{"formula": "Al dopant at the coincidence-matched Ru(0001)–Ti(0001) heterointerface", "case": "energetically most stable site, one solute per 1.01 nm², matched 16:13 in surface cells, 13.9° rotated, Ti at 2.2% and 2.2% strain", "xc": "DFT (r2SCAN)", "remark": "an idealized interface, with no sites tried inside the Ti", "shortest Al–Ru interatomic distance involving the solute [Å]": 2.61, "net Bader charge of the Al solute [e]": 2.03, "Hirshfeld-projected local moment on the Al impurity atom [μ_B]": 0.00, "site volume of the Al solute from Voronoi tessellation [Å3]": 13.9}